* Pt<sub>4</sub>AgCuIn<sub>2</sub> (P4/mmm, tetragonal): LDA lattice constant a 4.020 Å, lattice constant c 7.578 Å, density 16.02 g/cm³, mean distance to the nearest neighbour 2.738 Å
* Si8C7Ge (P3m1): LDA (remark: doubtful: it includes the strain energy of another functional's geometry) formation energy -0.09 eV/atom
* RhCoAl2 (C2/m): PBEsol (remark: not the ground state) net magnetic moment 0.16 μB/atom
* Y<sub>2</sub>Ga<sub>2</sub>AlInN<sub>6</sub> (P1, triclinic), P1 order with 71% unlike pairs: PBE calculated band gap 2.11 eV